## 1T-tantalum diselenide, (0001) plane strained biaxially by -2%
LDA results
density of electronic states g(E) within roughly 0.2 eV on either side of the Fermi level: 0.458 states/eV per atom
average electron speed at the Fermi level: 6.273 10⁵ m/s